We ran r2SCAN-D4//ωB97X-D3(BJ) on the gas-phase dissociative ionization e⁻ + HfI(NMe2)3 → HfI(NMe2)2 + NMe2⁺ + 2 e⁻ (remark: not checked against measurements; a ground state's spin is unsure; the ion is taken intact, though it has a lower isomer) and found that its thermochemical threshold at 0 K is 12.65 eV. We ran ωB97M-V//ωB97X-D3(BJ) on e + RhO(OH) → OH + RhO+ + 2e (dissociative ionization, gas phase) (remark: not checked against measurements) and found that its thermochemical threshold at 0 K is 11.63 eV. We ran ωB97M-V//ωB97X-D3(BJ) on ion-pair production in the gas phase (e + AlF3(CO) → AlF2(CO)⁺ + F⁻ + e) (remark: not checked against measurements) and found that its thermochemical threshold at 0 K is 10.88 eV. We ran PBE0-D3(BJ)//ωB97X-D3(BJ) on the gas-phase dissociative electron attachment e⁻ + SiCl2(NMe2) → SiCl2⁻ + NMe2 (remark: not checked against measurements) and found that its thermochemical threshold at 0 K is 1.02 eV. We ran r2SCAN-D4//ωB97X-D3(BJ) on electron-impact production of H⁺ from gaseous GeH with neutral Ge and 2 free electrons in the final state (remark: not checked against measurements; an atom's spin-orbit lowering may be too small) and found that its thermochemical threshold at 0 K is 16.41 eV. We ran CCSD(T)//ωB97X-D3(BJ) on the gas-phase dissociative electron attachment e⁻ + AlMe2(NH2) → AlMe(NH2) + CH3⁻ (remark: not checked against measurements) and found that its thermochemical threshold at 0 K is 3.52 eV. When the dissociation of an isolated TiHCl2 molecule into TiHCl and Cl⁻ upon capture of a free electron is calculated with CCSD(T)//ωB97X-D3(BJ) (remark: not checked against measurements), the thermochemical threshold at 0 K is 1.25 eV. We ran ωB97M-V//ωB97X-D3(BJ) on the gas-phase dissociative ionization e⁻ + SiMe(NEt2) → Si(NEt2) + CH3⁺ + 2 e⁻ (remark: not checked against measurements) and found that its thermochemical threshold at 0 K is 12.89 eV. When the gas-phase ion-pair formation e⁻ + ZnMe(SiMe3) → ZnMe⁻ + SiMe3⁺ + e⁻ is calculated with ωB97M-V//ωB97X-D3(BJ) (remark: not checked against measurements), the thermochemical threshold at 0 K is 8.21 eV. When the gas-phase dissociative ionization e⁻ + MoOCl(NEtMe) → MoCl(NEtMe)⁺ (rearranged) + O + 2 e⁻ is calculated with ωB97M-V//ωB97X-D3(BJ) (remark: not checked against measurements; a ground state's spin is unsure), the thermochemical threshold at 0 K is 13.14 eV. We ran ωB97M-V//ωB97X-D3(BJ) on the gas-phase dissociative electron attachment e⁻ + SiH3(SMe) → SiH3⁻ + SMe (remark: not checked against measurements) and found that its thermochemical threshold at 0 K is 2.16 eV. We ran B2GP-PLYP-D3(BJ)//ωB97X-D3(BJ) on the gas-phase dissociative electron attachment e⁻ + GeCl3(Me-amd) → GeCl3 + Me-amd⁻ (Me-amd: N,N'-dimethylacetamidinato) (remark: not checked against measurements) and found that its thermochemical threshold at 0 K is 1.77 eV. We ran B2GP-PLYP-D3(BJ)//ωB97X-D3(BJ) on e + AlH(SH) → SH + AlH+ + 2e (dissociative ionization, gas phase) (remark: not checked against measurements) and found that its thermochemical threshold at 0 K is 10.75 eV. We ran PBE0-D3(BJ)//ωB97X-D3(BJ) on the gas-phase dissociative electron attachment e⁻ + InF3(thf) → InF3⁻ + THF (thf: tetrahydrofuran) (remark: not checked against measurements) and found that its thermochemical threshold at 0 K is -1.22 eV. We ran ωB97M-V//ωB97X-D3(BJ) on the gas-phase dissociative ionization e⁻ + InMe(SiMe3) → In(SiMe3)⁺ + CH3 + 2 e⁻ (remark: not checked against measurements) and found that its thermochemical threshold at 0 K is 7.79 eV. When the gas-phase dissociative ionization e⁻ + TiCl2(OtBu) → TiCl(OtBu) + Cl⁺ + 2 e⁻ is calculated with ωB97M-V//ωB97X-D3(BJ) (remark: not checked against measurements), the thermochemical threshold at 0 K is 17.70 eV.